Simulation summary

Crystal & Space group & Functional & Average volume per atom [Å³/atom] \\
\hline
cubic CdPd$_{2}$Cu & Fm$\bar{3}$m, cubic & MACE-MPA-0 (machine-learned potential) & 15.7 \\